Computed values

- In2NiRh4Zn in P4/mmm, no. 123, tin incorporated on the indium sublattice (site 2 of 2), with 25% tin: r²SCAN lattice constant a 4.375 Å, lattice constant c 6.148 Å, mean distance from the doped site to its 8 nearest neighbours 2.638 Å, change in volume per atom -0.045 %
- Fe3Ir8 in C2/m, no. 12: PET-OMat-S (machine-learned potential) (remark: without LO-TO splitting) highest zone-center phonon frequency 229 cm⁻¹
- uraninite (O2U), neutral oxygen-site vacancy, 24-atom supercell, O-rich conditions: SCAN+rVV10 (remark: doubtful: it includes the strain energy of another functional's geometry) formation energy 6.39 eV
- ZrHgS2 in R-3m, neutral Hg vacancy, 28-atom cell: LC-ωPBE calculated widest gap near the Fermi level 4.015 eV, calculated gap between filled and empty levels 4.015 eV
- L10 IrNb, calcium incorporated on the iridium sublattice, 1 of 16 replaced: HSE substitution energy 3.66 eV
- SSc4 in R-3m, no. 166, phosphorus incorporated on the sulfur sublattice, 1 of 7 replaced: GGA-PBEsol density of states within about 0.4 eV of the Fermi level 1.339 states/eV per atom
- AlCCr2 in R-3m, no. 166, silicon incorporated on the aluminum sublattice, 1 of 7 replaced: GGA-PBEsol (remark: doubtful: the average over energy may be far from the value at the Fermi level itself, and can even change the other way) spin polarisation near the Fermi level -14.96 %
- MoVPt2Se8 in P2: MS2 (remark: doubtful: it includes the strain energy of another functional's geometry) formation energy -0.46 eV per atom